a-InGaO (In:Ga = 1:2), In atom (with a share of the trapped electrons; neighbours O at 2.19, 2.20, 2.23, 2.27 and 2.29 Å; nearest metal In at 2.83 Å; 2.08 Å from the defect) at an O vacancy holding one H (charge -1; as H on metal; the missing O was bonded to 2 In and 2 Ga; nearest metals In at 1.8 Å, Ga at 2.0 Å, In at 2.1 Å, Ga at 2.5 Å and Ga at 3.7 Å) / HSE06 ΔSCF on r²SCAN geometries (remark: not checked against measurements; a learned potential made the glass; metals trap two of the electrons, and in HSE06 such forms are almost never as stable as charge +1; without the cell's charged background, about 0.2 eV higher per unit of positive charge) / In 3d XPS binding energy shift vs. the mean over In atoms in the defect-free film: -0.68 eV
Ru2Al3 (I4/mmm), P trapped at a vacancy of Al, the lowest of the inequivalent Al sites, P next to 5 Ru and 5 Al / r²SCAN+rVV10 on rescaled r²SCAN geometries (remark: not checked against measurements) / binding energy of interstitial phosphorus to the vacancy excluding ZPE (positive for attraction): 6.14 eV / vacancy trap binding energy for the phosphorus interstitial (attraction positive, r2SCAN ZPVE included): 6.16 eV
amorphous In-Ga-Zn-O (In:Ga:Zn = 1:3:2), O atom (neighbours Ga at 1.87 Å (which has 4 O), Ga at 1.95 Å (5 O), Zn at 1.96 Å (4 O)), defect-free, melt-quenched sample 6, broadened by 1 eV, energy scale aligned to the experimental peak of ZnO / r²SCAN with a full core hole (remark: such values missed their lab check; a learned potential made the glass) / O K-edge absorption threshold (taken at a cross-section of 0.25 Mb): 532.33 eV / centre of gravity of the oxygen K-edge X-ray absorption spectrum over 528–548 eV: 538.37 eV / energy position of peak 1 of 3 in the O K-edge X-ray absorption near-edge structure: 534.9 eV / hν at the 2nd of 3 O K-edge absorption maxima: 537.0 eV / energy position of peak 3 of 3 in the O K-edge absorption spectrum: 539.6 eV
diamond-cubic Ge (Fd-3m), Al on Ge's site next to Ga on Ge's site, net spin 1 μB at charge -1 and 0 μB at charge -2 / HISS + one-dimensional multiphonon theory with HSE06 coupling (remark: the pair isn't bound at some charges; other routes probably dominate; such values missed their lab check badly, and real capture can be far faster) / direct multiphonon electron capture cross-section at 300 K, charge state -1: 2.9e-19 cm²